Calculated properties

compound, system, theory, remark, result
α-Al2O3, "Zn–Y complex (Zn_{Al}–Y_{Al}), charge +2, spin 3/2, about C1 symmetry, nucleus: Y with 8 O at 2.07 to 3.02 Å, part of the defect, 3.04 Å from the atom with the most spin", PBEsol on HSE06 geometries, the ground state is unsure; the isotropic part lacks core polarization, ⁸⁹Y isotropic hyperfine coupling constant -3.57 MHz; A_dip(⁸⁹Y) (A∥ = A_iso + 2A_dip) -1.37 MHz
amorphous HfO2 with 6.7 OH per nm², "C atom (bonded to 2 H, N and C; one of 2 alike) of intact adsorbed SiH3(NEt2), coverage 0.84 per nm²", r2SCAN+rVV10, "one small patch, and a learned potential made the glass", C-H bond distance 1.09 Å; C-N bond distance 1.49 Å; carbon–carbon bond length 1.52 Å; height above the topmost non-hydrogen atom of the adsorbate-free surface -0.1 Å
O(2×1)/W(110) with threefold-hollow adsorption at θ_O = 0.5, "O atom (in CH2O; bonded to H and C; donating an H bond to O) of reacted HCOOH (split into CH2O (on W) and O (on W)), coverage = 0.88/nm2", r2SCAN ΔSCF on r2SCAN+rVV10 geometries, "its lab check passed, but had no case like this; other products may be lower", "O 1s binding energy (referenced to the Fermi level, calibrated to one measured line) 532.11 eV"
H3PO4-induced splitting of TiF3-OTi(OH)3 (TiO2 model cluster) at its Ti–O bond under aqueous conditions, "explicit solvation by 3 further H2O, 1 mol dm⁻³ etchant, mechanism in which the metal first coordinates the new ligand", PBE0-D3(BJ)/SMD//B3LYP-D4, "this method missed its lab check; includes the metal's uptake of water; the metal may hold too few waters; forms with a further bridge, which can be much lower, were left out", "reactant-complex free energy at 25 °C, referenced to the free reactants -29.5 kJ/mol; Gibbs free energy of the first transition state (Ti-O bond formation) relative to the separated reactants at 25 °C -4.6 kJ/mol; Gibbs free energy of the first intermediate (bond intact, new non-water ligand on the metal) relative to the separated reactants at 25 °C -42.5 kJ/mol; ΔG‡(TS2, H transfer) measured from the separated reactants at 25 °C -22.9 kJ/mol; free energy of intermediate 2, with the bond unbroken and a new non-aqua ligand on the metal centre, relative to the isolated reactants at 25 °C -34.6 kJ/mol; ΔG(separated reactants → Ti-O cleavage TS3) at 25 °C 4.3 kJ/mol"
reaction Al(Me-amd)(C2H5)2* → Al(Me-amd)(C2H5)* + C2H5* on Al-terminated Ni2Al3(10-11), "Me-amd: N,N'-dimethylacetamidinate", RPBE//rev-vdW-DF2, this method puts whole depositions too far uphill, reaction energy for separately adsorbed reactants and products -0.95 eV
"holmium-doped ZrO2 in the polar Pca2_1 phase, Ho on 6.25% of cation sites with compensating V_O on 1.56% of O sites", "fully relaxed, single Zr30Ho2O63 SQS", DFT-HSE06, not checked against measurements, ⟨ε_∞⟩ 4.61
V_As+O near the interface of Al2O3 and Ga-terminated GaAs(001), "d = 1.7 Å into GaAs, measured from interface 1 (Al2O3 on the upper, cation-terminated (001) face of GaAs)", HISS, one site in one model; includes a wider rearrangement of the stack; not checked against measurements, "binding energy of O relative to a free O atom (positive if bound), charge state -1 before and after binding 5.53 eV"
crystalline BAs (F-43m) containing 6.25 Te_As impurities per hundred As sites (2.3×10²¹ cm⁻³), "periodically repeated neutral dopants, lattice constants fixed at the undoped r2SCAN values, no SOC", HSE06 on r2SCAN geometries, not checked against measurements, Fermi energy E_F above the conduction-band minimum (CBM) 0.456 eV